- bare W(110), intact adsorbed ZrCp(NMe2)3, coverage 0.88 per nm²: r2SCAN on r2SCAN+rVV10 geometries (remark: partly dissociated, with a bond stretched by over 18%) work function with the adsorbate 3.18 eV
- Ta2N (P-31m, No. 162), W interstitial migration: RPBE on r2SCAN geometries (remark: not checked against measurements) migration barrier (within the (001) plane) 1.95 eV, migration barrier (in all three dimensions) 2.16 eV
- non-crystalline La2Si2O7, reaction Si-O + H2 → Si-H + H-O of one molecule with one Si-O bond, at one 1.64 Å bond picked for a low product, with the attacked Si bonded to 4 O, and the leaving O to 1 Si and 2 La at angles of 96° and 108° to the bond: PBE0-D3(BJ) on r2SCAN+rVV10 geometries (remark: barely checked against measurements; a learned potential made the glass; other bonds change too; probably about 0.2 eV too low, to judge by coupled cluster on molecules; the search is unsure in glasses with a metal; the highest of 3 saddles; includes the molecule's move from another atom, where it may react more easily; a higher saddle may lie on the way) activation barrier (from the molecule's lowest state beside the bond) 1.26 eV
- substrate-free HfO2 film 6 cation layers thick, cut parallel to the (001) plane of the monoclinic P21/c crystal, 2×1 cell, bare, doped with 1 Ce for Hf per 53 Å² cell, dopants in the middle layers: r2SCAN+rVV10 (remark: not checked against measurements; the k-mesh can miss a band edge) ionisation energy (mean of both faces) 7.41 eV, electron affinity (mean of both faces) 5.45 eV, theoretical band gap (counting any surface states) 1.96 eV
- polar orthorhombic (Pca21) HfO2 with Ca on 3.12% of the cation sites and Mo on 3.12% of the cation sites, stress-free, one quasi-random Hf30CaMoO64 cell, uniform polarization reversal with the polar and spacer layers swapping roles: LDA (remark: not checked against measurements) energy of the reversed state relative to the start, with the dopants left in place 0.5 meV per formula unit, spontaneous polarization (half the charge switched along c) 56.6 μC/cm²
- monoclinic ZrO2, Ta_Zr-Hf_Zr, charge +1: r2SCAN (remark: such values missed their lab check, which had only other elements) initial-state Zr 3d binding-energy shift from the perfect crystal (one atom 3.2 Å from the defect's centre) 0.23 eV, initial-state Zr 3d binding-energy shift from the perfect crystal (one atom 4.4 Å from the defect's centre) 0.12 eV, initial-state Zr 3d binding-energy shift from the perfect crystal (one atom 5.2 Å from the defect's centre) 0.25 eV
- reaction H2* + Cl* → HCl* + H* on Al/Cu-terminated η2-CuAl(001) (axes b < c < a): harmonic transition-state theory on optB88-vdW//rev-vdW-DF2 (remark: the same calculation in rev-vdW-DF2 missed its lab check on barriers) log10 of the forward rate constant in s⁻¹ (200 °C, per site at unit coverages) -8.7, log10 of the forward rate constant in s⁻¹ (300 °C, per site at unit coverages) -5.3, log10 of the forward rate constant in s⁻¹ (400 °C, per site at unit coverages) -2.9, log10 of the backward rate constant in s⁻¹ (300 °C, per site at unit coverages) 8.4
- pristine molybdenum (110) substrate, C atom (in C14H20HfO; bonded to H, 2 C and Hf, and to Mo of the surface) of reacted Hf(MeCp)2Me(OMe) (rearranged), coverage 0.65 per nm²: PBEsol ΔSCF on r2SCAN+rVV10 geometries (remark: not checked against measurements; other products may be lower) core-level C 1s binding-energy shift (relative to C bonded to H, 2 C and Hf in gaseous Hf(MeCp)2Me(OMe), a mean over 4 such atoms, after adding the adsorbate-free surface's work function) -0.57 eV
- a shorted capacitor of polar (Pca21) Hf0.5Zr0.5O2 (001) between Mo(110) electrodes, 8 cation planes thick, ordered alloy, bcc Mo strained to fit the film, single domain, polarization counted from cubic fluorite, with In in place of all the outermost cations and 1/2 O removed for each outermost cation at its top interface, polarized away from the top interface: LDA on r2SCAN+rVV10 geometries (remark: not checked against measurements; an interface reacted) shift of the top interface's electron barrier from the stoichiometric interface's 1.62 eV
- zinc-blende CdTe (F-43m), Sb on Cd's site, net spin 0 μB at charge +1 and 1 μB at charge 0: DD-r2SCAN (remark: one vibration describes it poorly; such values missed their lab check) Huang Rhys factor (charge +1, from the geometry of charge 0) 87, effective phonon energy (charge +1, along the +1/0 configuration coordinate) 9 meV, effective phonon energy (charge 0, along the +1/0 configuration coordinate) 6 meV, emission width at 0 K (hole capture at charge 0) 0.13 eV
- clean Ge(100)-p(2×2) surface with asymmetric dimers, Hf atom (bonded to 4 I, and to Ge of the surface) of intact adsorbed HfI4, coverage 0.78 per nm²: r2SCAN+rVV10 shortest bond length Hf-I 2.71 Å, longest bond length Hf-I 2.86 Å, bond length Hf-Ge (to the surface) 2.65 Å, height above the adsorbate-free surface's top heavy atom 2.2 Å
- pristine (111) facet of Ag, ordered monolayer of the alcohol C8H18O (R-OH → RO* + ½ H2, R = octyl), 5.56 molecules per nm², 2 per cell: rev-vdW-DF2 (remark: this kind of calculation missed its lab check; such tilts were far too large) mean tilt of the tails from the surface normal 29.5 degrees
- elementary step Ti(CH3)Cl3* + H* → TiCl3* + CH4* on Si/Ti-terminated Ti5Si3(0001): harmonic transition-state theory on optB88-vdW//rev-vdW-DF2 (remark: the same calculation in rev-vdW-DF2 missed its lab check on barriers; the program warned about an electronic state; a much lower path may exist) log10 of the forward rate constant in s⁻¹ (200 °C, per site at unit coverages) -7.3, log10 of the forward rate constant in s⁻¹ (300 °C, per site at unit coverages) -3.7, log10 of the forward rate constant in s⁻¹ (400 °C, per site at unit coverages) -1.2, log10 of the backward rate constant in s⁻¹ (300 °C, per site at unit coverages) -5.8
- (10-14) NiCl2 with one additional NiCl2 unit, reaction Ni* + Cl* + H2(g) → NiH* + HCl(g) at the added Ni atom (originally bonded to 4 Cl), 1.44 nm² cell: r2SCAN+rVV10 (remark: not checked against measurements; another spin state is close in energy) reaction energy of the ligand's uptake 1.38 eV
- Re (P6_3/mmc, No. 194), Ca diffusing by the vacancy mechanism, on Re's site, paired with a vacancy of Re: optB86b-vdW on r2SCAN geometries (remark: not checked against measurements; may not be converged with the cell's size) solute-vacancy binding energy (positive if they attract) 1.03 eV
- In-Ga-O in the amorphous phase (In:Ga at. ratio 2:1), O atom (bonded to 2 In and 2 Ga; 2.63 Å from the defect) at an O vacancy (charge +2; the missing O was bonded to 2 In and 1 Ga; nearest metals Ga at 2.0 Å, In at 2.0 Å, In at 2.5 Å, In at 3.4 Å and In at 3.4 Å): r2SCAN (remark: such values missed their lab check; a learned potential made the glass) quadrupole coupling C_Q of ¹⁷O 1.65 MHz, field-gradient asymmetry η 0.78
- α-In2Se3-type monolayer of GaInSe3 (Se-Ga-Se-In-Se from the bottom), the polar form is the one with its fourfold metal below, in a form with sixfold metals and the middle anion centred (AbCaB), on the polar form's lattice: PBEsol (remark: not checked against measurements) energy relative to the polar form 410.34 meV per 5-atom cell
- hydrogenated amorphous silicon carbonitride (a-SiCN:H, 21 at.% H, Si46N32C26H28 cell), reaction Si-H + H2 → Si-H + H2 of one molecule with one Si-H bond, at one 1.49 Å bond picked for a low transition state, with the attacked Si bonded to 1 H, 1 N and 2 C, and the leaving H to 1 Si: transition-state theory on r2SCAN+rVV10 (remark: not checked against measurements; the glass is a bond-switching model; other bonds change too; no tunnelling or back reaction) log10 of the prefactor in s⁻¹ (including the zero-point term, 25 °C) 9.7, log10 of the prefactor in s⁻¹ (including the zero-point term, 400 °C) 9.5, log10 of the prefactor in s⁻¹ (including the zero-point term, 900 °C) 9.3
- perovskite BaTiO3 with 2 Nd for Ba and 2 Al for Ti in 8 formula units, one quasi-random cell, stress-free, space group Cm, pseudocubic axes a ≤ b ≤ c: LDA (remark: not checked against measurements) lattice constant a 3.887 Å, lattice constant b 3.893 Å, lattice constant c 3.893 Å, volume per formula unit 58.89 Å³, mean bond angle at the anions that join octahedra 175.6 degrees, largest deviation of a cell angle from 90° 0.1 degrees
- reactant complex of the gas-phase abstraction Ru(cymene)(chd) + OH → Ru(cyclo[CH2CHCHCHCHCH])(cymene) + H2O, doublet; chd: 1,3-cyclohexadiene, cymene: p-cymene: ωB97X-D3(BJ) C-H distance (bond that the reaction breaks) 1.10 Å, C-H Mayer bond order (bond that the reaction breaks) 0.92, O-H distance (bond that the reaction forms) 2.51 Å, O-H Mayer bond order (bond that the reaction forms) 0.02
- corundum-type Ga2O3, F_i center, charge -1, no free-carrier scattering, 1e20 defects/cm³, averaged over directions: PBEsol (partly with r2SCAN force constants) + T-matrix and Boltzmann transport (remark: the same calculation in r2SCAN missed its lab check on dopants that give free carriers; the defect's scattering is probably a little low) reduction of the lattice thermal conductivity at 300 K 6.8 %, added thermal resistivity at 300 K 4.8 m K/kW
- Ti3SiC2 (P6_3/mmc, No. 194), Ta_i center: PBEsol on r2SCAN geometries (remark: not checked against measurements; it pushes an atom of Ti off its site) solution energy (against bulk Ta) 2.46 eV
- monoclinic (P21/c) Hf0.5Zr0.5O2 with Ga on 3.12% and Sc on 3.12% of cation sites and compensating vacancies on 1.56% of O sites, stress-free, one quasi-random Hf15Zr15GaScO63 cell: r2SCAN+rVV10 (remark: not checked against measurements) mean optical permittivity 4.69
- pristine (10-10) face of GaN, ordered monolayer of the carboxylic acid C12H24O3 (R-COOH → RCOO* + H*, R = 11-hydroxyundecyl, H* on a surface anion), 2.43 molecules per nm², 2 per cell: rev-vdW-DF2 (remark: not checked against measurements) reaction energy per molecule (from the uncoated surface and the gas, negative if favourable) -4.22 eV, reaction energy per area (from the uncoated surface and the gas, negative if favourable) -10.3 eV/nm²